Within r2SCAN+rVV10, a surface Si atom (bonded to 3 Si, and to Ti of the adsorbate; 0.2 Å below the adsorbate-free surface's top heavy atom) beside the adsorbed product of the step Ti(NMe2)4 → Ti(NMe2)3* + NMe2* on clean Si(100)-p(2×2) with buckled dimers (coverage 0.85 per nm²) (remark: the product may have lower forms) is found to have a shortest bond length Si-Si of 2.37 Å, a longest bond length Si-Si of 2.40 Å and a bond length Si-Ti (to the adsorbate) of 2.57 Å.